HSE06 on r2SCAN geometries gives a Zn atom (bonded to 3 O; 2.91 Å from the defect) at interstitial H (charge +1; as a hydroxyl; nearest metals Zn at 2.4 Å, Zn at 2.5 Å, Zn at 2.6 Å, Zn at 2.6 Å and Ga at 2.8 Å) in amorphous Ga-Zn oxide (Ga:Zn = 1:5) (remark: such values missed their lab check; a learned potential made the glass) a ⁶⁷Zn quadrupole coupling C_Q (eQV_zz/h) of 52.3 MHz.